Simulation summary

Formula; System; Theory; Remark; Change in formation energy at a hydrostatic volume change of -1.5% (charge 0) [meV]; Change in formation energy at a hydrostatic volume change of +1.5% (charge 0) [meV]; Change in formation energy at -2% biaxial strain in the (001) plane in the most favourable orientation (charge 0) [meV]; Change in formation energy at +2% biaxial strain in the (001) plane in the most favourable orientation (charge 0) [meV]; Change in formation energy at -1% strain under uniaxial stress along [110] in the most favourable orientation (charge 0) [meV]; Change in formation energy at +1% strain under uniaxial stress along [110] in the most favourable orientation (charge 0) [meV]
zinc blende SiGe; interstitial C (C_i), ordered phase of the alloy, minimum-energy defect configuration at each q; HSE06 hybrid DFT; not checked against measurements; 75; -74; -235; -357; -108; -80